Computed values

We ran r2SCAN on Sc8GeAs3Se4 (space group R-3m) and found that its volume is 20.6 Å³/atom.

We ran r2SCAN on Ti3PtBe8 (space group R3m) and found that its volume is 10.6 Å³/atom.